Calculated properties

According to DD-r²SCAN, a complex of a silicon substitutional on hafnium and a niobium substitutional on hafnium in monoclinic HfO₂ in P2₁/c (total spin moment of 1 μB in the -2 charge state and 2 μB in the -3 charge state) (remark: may be a broken-symmetry spin state; the pair isn't bound at some charges; such barriers missed their lab check, and real ones can be far lower) has a classical thermal barrier for electron capture from the 1D configuration-coordinate model, starting charge state -2 of 0.05 eV and a Marcus barrier height for electron trapping at the defect with charge -2 of 0.05 eV.
At the PBEsol ΔSCF on r²SCAN+rVV10 geometries level, a surface Ti atom (bonded to 5 N, and to O of the adsorbate; 0.3 Å above the adsorbate-free surface's top heavy atom) beside intact adsorbed MoOCl4 on bare TiN(100) (coverage 0.86 per nm²) (remark: its lab check passed, but had no case like this; partly dissociated, with a bond stretched by over 18%; may be in another magnetic state) shows a Ti 2p3/2 chemical shift referenced to the substrate's own Ti 2p3/2 line of 0.34 eV.
At the HSE06 level, a rhodium substitutional on titanium in antiferrodistortive SrTiO₃ (charge 0, spin 1/2, about C1 symmetry, nucleus: Rh with 6 O at 1.93 to 2.01 Å, part of the defect and with the most spin) (remark: transition-metal guests' couplings missed their lab check; some of the distortion may be the host's own; the orbital term is left out, and may be large) shows an A_iso(¹⁰³Rh) of 41.5 MHz and an anisotropic ¹⁰³Rh hyperfine constant b (A∥ = a + 2b) of 23.7 MHz.
According to PBE0-D3(BJ)//ωB97X-D3(BJ), the gas-phase reaction AlH(CH₃)₂ + PH₃ → AlH(CH₃)(PH₂) + CH₄ has a ΔH_rxn at 298 K of -55.4 kJ/mol.
According to DD-PBE0 on HSE06 geometries, a complex of a silicon substitutional on boron and an oxygen substitutional on nitrogen in cubic BN (charge +1, spin 1/2, about Cs symmetry, nucleus: Si with 1 O at 1.66 Å and 3 N at 1.69 to 1.75 Å, part of the defect, 2.54 Å from the atom with the most spin) (remark: this charge is never the stable one; the isotropic part lacks core polarization) has a ²⁹Si Fermi contact term of -120 MHz and an anisotropic ²⁹Si hyperfine constant b (A∥ = a + 2b) of -19.2 MHz.
According to binary-encounter-Bethe (BEB) theory on G0W0 levels//ωB97X-D3(BJ), gaseous HfCl3(OAc) (name: (acetato)trichlorohafnium) (remark: not checked against measurements) has a Maxwell-averaged electron ionisation rate coefficient ⟨σv⟩ at Te = 2 eV of 3e-16 m³/s, a Maxwell-averaged electron ionisation rate coefficient ⟨σv⟩ at Te = 3 eV of 3.1e-15 m³/s, a Maxwell-averaged electron ionisation rate coefficient ⟨σv⟩ at Te = 5 eV of 2.4e-14 m³/s and a Maxwell-averaged electron ionisation rate coefficient ⟨σv⟩ at Te = 10 eV of 1.4e-13 m³/s.
At the r2SCAN level, an O atom (bonded to 1 In and 2 Ga; 3.91 Å from the defect) at interstitial H (charge +1; as a hydroxyl; nearest metals Ga at 2.5 Å, Ga at 2.6 Å, In at 2.7 Å, Ga at 3.2 Å and Ga at 3.4 Å) in amorphous In-Ga oxide (In:Ga = 1:5) (remark: not checked against measurements; a learned potential made the glass; includes a lasting rearrangement of the glass; without the cell's charged background, about 0.2 eV higher per unit of positive charge; with the core hole its sign may differ) shows an O 1s BE shift (initial state only) vs. mean O BE of the defect-free film of -0.39 eV and a defect-induced initial-state shift in the O 1s binding energy of the same atom of -0.02 eV.
According to r2SCAN, an added fluorine atom in amorphous Ta₄N (strongest binding site in one cell, Ta neighbor distances 2.04/2.35/2.40 Å) (remark: a learned potential made the glass) has a wavenumber of the lowest of three localised fluorine modes in a rigid host of 226 cm⁻¹, a middle of the three F normal-mode frequencies in a rigid host of 315 cm⁻¹ and a fluorine vibrational wavenumber in the fixed host (highest of three modes) of 394 cm⁻¹.
According to r2SCAN, Ni on Y's site in cubic Y2O3 in Ia-3 (on the Y site with 6 O neighbours at a mean 2.28 Å, net spin 1 μB at charge 0 and 2 μB at charge -1) (remark: such values missed their lab check) has an emission bandwidth at 0 K for electron capture by a center of charge 0 of 0.59 eV.
At the optB88-vdW//rev-vdW-DF2 level, CH₃C(CH₂)NC(ads) on (Ni,Si)-terminated NiSi(111) (Si precoverage = 13.0 atoms/nm²) (in-plane cell area 1.16 nm²) (remark: the same calculation in rev-vdW-DF2 missed its lab check on clean surfaces; the surface itself rearranges; the clean surface was searched harder than the layer) shows a change in E_ads with respect to the pristine surface (positive = less strongly bound) of 0.53 eV.
According to LDA, monoclinic Hf₀.₅Zr₀.₅O₂, space group P21/c (Hf₁₆Zr₁₆O₆₄ SQS supercell, one configuration, matched to the polar phase's (101) plane at -1% biaxial strain, own lowest-energy orientation) (remark: not checked against measurements; the monoclinic phase is strongly distorted) has a total energy difference with respect to the Pca2_1 ferroelectric film of 73.0 meV per formula unit.
According to LC-ωPBE-D3(BJ)/SMD//B3LYP-D4, the aqueous reaction with reactants HF and SiH₂(OH)₂ and products SiHF(OH)₂ and H₂ (1 mol dm⁻³ in pure water, undissociated forms, no explicit solvent) (remark: checked against only a few measurements; the continuum hydrates HF too weakly) has a change in Gibbs energy on reaction at 25 °C of -122.0 kJ/mol.
According to PBEsol on r²SCAN geometries, a calcium substitutional on silicon in tetragonal MoSi₂ in I4/mmm (remark: not checked against measurements; may not be converged with the cell's size) has a Ca impurity formation energy, referenced to bulk Ca and bulk Si of 3.64 eV.
According to r²SCAN ΔSCF, a complex of a nitrogen substitutional on oxygen and a carbon substitutional on oxygen in m-ZrO₂ (charge +3, on the O site with 3 Zr at 2.05 to 2.16 Å, atom: C with 1 N at 1.18 Å and 2 Zr at 2.45 to 2.49 Å, part of the defect) (remark: such values missed their lab check) has a C 1s BE shift due to initial-state effects, relative to the C_i defect at q = +4 of -4.62 eV.
According to HSE06, Si replacing Al near the interface of an amorphous Al₂O₃ layer on amorphous SiO₂ (at a depth of 1.7 Å in amorphous Al₂O₃ from interface 2, 4-fold coordinated by O) (remark: one site in one model; includes a wider rearrangement of the stack; not converged with the cell's size; an unsure charge correction; this method missed its lab check) has a U_eff = E(q+1) + E(q−1) − 2E(q) at q = 0 of -1.60 eV.
At the PBEsol level, Al diffusion along the coincidence interface of Ru(0001) with Ta-terminated WC-type TaN(0001) (periodic interface cell with 16:13 surface cells, 13.9° between the lattices, TaN strain 2.2% × 2.2%) (remark: the same calculation in r2SCAN missed its lab check; an idealized interface) shows a Q along [21̄1̄0] (formation + migration) of 3.93 eV, a Q along [011̄0] (formation + migration) of 3.93 eV, a minimum activation energy over directions, referenced to bulk diffusion of -1.11 eV and an activation energy of the triple product sδD_gb minus that of bulk diffusion (easiest direction) of -1.42 eV.